Calculated properties

compound & symmetry & case & functional & average DOS within approximately ±0.2 eV of the Fermi level [states/eV per atom] \\
\hline
trigonal CdGe$_2$SnTe$_5$ & P3m1 & in the ZnGe$_2$SnTe$_5$ lattice & DFT-LDA & 0.566 \\
B2 TiRh & - & - & DFT (PBEsol) & 1.419 \\